compound & theory & shortest bond from adsorbate O to surface Cu [Å] \\
\hline
O adatom on Cu(111) & rev-vdW-DF2 & 1.89 \\